Simulation summary

rhombohedral magnesium metastannate (MgSnO3) (space group R32, No. 155) by r2SCANh -> magnetic moment 0.0 μB per atom
tetragonal Li2FeF4 (space group P41, No. 76) by r2SCAN+U -> mass density 3.28 g/cm^3, energy above the convex hull of competing phases 29 meV atom⁻¹
orthorhombic Pt4Sn (space group Cmmm, No. 65) by PBE -> volume per atom 17 A^3/atom
K2LiInP2 (space group Ibam) by r2SCAN+rVV10 -> magnetic moment 0.0 μB per atom